Calculated properties

## TiS3 [P2_1/m], gold dopant on a titanium site (AuTi), substitution level 1/8
MACE-MPA-0 (machine-learned potential) results
remark: doubtful: it includes the strain energy of another functional's geometry
substitutional energy: 5.32 eV

## PbO2(001) [Pnma], film thickness 11.3 Å
r²SCAN results
ionization energy: 7.92 eV

## SrCuCo2F8 [Cmmm]
r2SCAN+rVV10 results
remark: doubtful
m_h* (harmonic average over directions): 8.985 m_e

## SrCu2Se2 [P-3m1]
HSE06 results
computed E_g^dir: 1.659 eV